1. InN, point defect C_In, charge +1, C relaxed off the site: r2SCAN + T-matrix (remark: not checked against measurements; the defect's scattering is probably a little low; a charged defect's resonance can depend on the cell's size) frequency of the lowest phonon-scattering resonance, sharp or broad, determined from scattering phase shifts 1.5 THz
2. a 6-layer stack of WS2 in AbA BcB CaC AbA CaC AbA stacking, sites lettered from the bottom, anions in capitals: r2SCAN+rVV10 (remark: not checked against measurements) V_5 − V_4 (mean electrostatic potential at each layer's atoms, layers numbered from the bottom) 54.0 mV, charge transfer (CT) in electrons from lower layer 4 to upper layer 5 -1.73 ×10¹² cm⁻², V_6 − V_5 (mean electrostatic potential at each layer's atoms, layers numbered from the bottom) -60.4 mV, charge transfer (CT) in electrons from lower layer 5 to upper layer 6 1.73 ×10¹² cm⁻²
3. pristine NiAl(110), ordered monolayer of the alkyne C20H38 (R-C≡CH → RCC* + ½ H2, R = octadecyl), 3.46 molecules per nm², 2 per cell: optB88-vdW on rev-vdW-DF2 geometries (remark: not checked against measurements) grafting energy per molecule from the vapour onto the ungrafted surface (favourable when negative) -3.07 eV
4. gaseous SbH2(NHtBu)⁺, doublet, cation of: (tert-butylamido)dihydridoantimony: ωB97X-D3(BJ) (remark: the ion is at best metastable) Sb–H interatomic distance (central atom to ligand) 1.694 Å, d(Sb–N) 2.082 Å, H-Sb-H bond angle 95 degrees, smallest H–Sb–N bond angle 90 degrees, widest H–Sb–N angle 93 degrees
5. rhombohedral AlLaO3, point defect Nb_Al: HSE shortest Nb–O separation, defect charge +2 1.95 Å, off-center displacement of Nb (charge state +2) 0.00 Å, shortest Nb–O separation, defect charge +1 1.99 Å, off-center displacement of Nb (charge state +1) 0.00 Å, shortest Nb–O separation, defect charge 0 2.03 Å, off-center displacement of Nb (charge state 0) 0.00 Å
6. zinc blende GaN with Zn on 16.7% of the cation sites and Sn on 16.7% of the cation sites, stress-free, one quasi-random Ga32Zn8Sn8N48 cell: r2SCAN+rVV10 ECN of N 3.9, mean bond length around N 1.979 Å
7. otherwise H-covered Si(110), reaction I* + H* → HI(g) (recombinative desorption) at two top atoms that face each other across a trough (Si-I and Ge-H), 1.25 nm² cell: rev-vdW-DF2//r2SCAN+rVV10 (remark: r2SCAN+rVV10 missed its lab check on barriers; no saddle was found) activation energy E_a 2.79 eV
8. bare TiO2 rutile (110) surface, C atom (in C5HF6O2; bonded to H and 2 C) of reacted hexafluoroacetylacetone (enol) (split into C5HF6O2 (on Ti) and H (on O)), coverage 0.87 per nm²: HSE06 ΔSCF on r2SCAN+rVV10 geometries (remark: not checked against measurements; other products may be lower) C 1s XPS chemical shift with respect to gaseous hfacH (C bonded to H and 2 C) -1.31 eV
9. Si on Mo's site beside a vacancy of S in free-standing monolayer 2H-MoS2: rev-vdW-DF2 (remark: not checked against measurements) association energy (energy released on pairing) for neutral defects 1.78 eV
10. cyclo[CH(CH3)CH2CH2CH2CH2]* → cyclo[C(CH3)CH2CH2CH2CH2]* + H* on the Al-terminated D0_23-ZrAl3(110) surface: rev-vdW-DF2 C–H distance in the transition state, breaking bond 1.64 Å, absolute value of the transition-state imaginary frequency, frozen slab 1098 cm-1, net Bader charge of the adsorbate at the transition state -0.93 e, zero-point energy correction to the forward activation energy -0.18 eV
11. one Zn atom on free-standing monolayer 1T-TiS2 with one S vacancy in the upper face: rev-vdW-DF2 on r2SCAN+rVV10 geometries (remark: the same calculation in r2SCAN+rVV10 missed its lab check) E_b at the lowest-energy site, relative to the free atom (positive = bound) 0.91 eV, transition-state energy for penetration relative to the free atom 0.93 eV, lowest-energy-site energy with respect to an adatom on the pristine monolayer -0.28 eV, transition-state energy for passing through the sheet, relative to an adatom on the pristine sheet 1.56 eV
12. yttrium aluminum garnet (Al5O12Y3), point defect Fe_Al, on the 24d site with 4 O neighbours at a mean 1.77 Å, with the pure elements as reservoirs: HSE (remark: a hybrid suits this metal reservoir poorly; not checked against measurements) defect formation enthalpy with the Fermi energy at midgap 3.69 eV, thermodynamically stable charge state at E_F = E_VBM + E_g/2 0.00 e, formation energy at the VBM for charge state +2 2.31 eV, formation energy at the VBM for charge state +1 2.73 eV, formation energy at the VBM for charge state 0 3.69 eV, formation energy at the VBM for charge state -1 7.87 eV
13. product complex of the gas-phase protolysis WH2Cp2 + CH3SH → WH2(CH3S)Cp + CpH, singlet: PBE0-D3(BJ)//ωB97X-D3(BJ) (remark: not checked against measurements) enthalpy minus the summed enthalpies of the isolated reactants, all at 298 K 10.0 kJ/mol
14. an O vacancy with added H near the interface of orthorhombic HfO2(100) on amorphous SiO2, 0.7 Å into the orthorhombic HfO2 from interface 1: HSE (remark: one site in one model; not checked against measurements) E_bind of H (isolated-atom reference, positive = stable against loss of the atom), same charge +1 with and without the atom 3.73 eV, E_bind of H (isolated-atom reference, positive = stable against loss of the atom), same charge 0 with and without the atom 3.00 eV, E_bind of H (isolated-atom reference, positive = stable against loss of the atom), same charge -1 with and without the atom 3.20 eV, binding energy (positive if bound) relative to a free H atom (Fermi level at the CBM of orthorhombic HfO2) 3.08 eV
15. Si, point defect Rh_i, charge +1, spin 1, about Td symmetry, nucleus: Si with 4 Si at 2.35 to 2.36 Å, 4.54 Å from the atom with the most spin, mean of 12 alike: r2SCAN on HSE06 geometries (remark: the isotropic part lacks core polarization) ²⁹Si a_iso -7.29 MHz, ²⁹Si anisotropic hyperfine parameter b (with A∥ = a + 2b) -1.50 MHz
16. solid Sc(C12H19N2)3 (C12H19N2 has SMILES CC(C)N=C(C#CC1CC1)[N-]C(C)C), molecular crystal, space group P-1, 2 formula units per primitive cell, hypothetical packing copied from the Ho analogue, an ordered model of a disordered crystal: r2SCAN+rVV10//rev-vdW-DF2 (remark: the same calculation in rev-vdW-DF2 missed its lab check on differences between like compounds) electronic energy change on sublimation (no vibrational terms) 203.4 kJ/mol, sublimation enthalpy at 298 K, estimated as the static lattice energy magnitude minus 2RT 198.4 kJ/mol